DFT results

trigonal TlSbTeO₆ (P312), (112̄0) facet, 7.9 Å film by HISS => theoretical band gap 3.98 eV